Computed values

Q: What does r²SCAN give for an O atom (bonded to 1 In and 3 Zn; to 1 In and 2 Zn without the defect; 3.10 Å from the defect) at an O vacancy (charge +2; the missing O was bonded to 1 In and 2 Ga; nearest metals In at 2.1 Å, Ga at 2.6 Å, Ga at 2.7 Å, Ga at 2.8 Å and Zn at 3.0 Å) in amorphous InGaZnO4 (remark: not checked against measurements; a learned potential made the glass; includes a lasting rearrangement of the glass; without the cell's charged background, about 0.2 eV higher per unit of positive charge; with the core hole its sign may differ)?
A: The initial-state chemical shift of the O 1s binding energy from its mean in the defect-free film is -0.17 eV and the O 1s binding energy shift without final-state effects, relative to the same atom in the absence of the defect is 0.51 eV.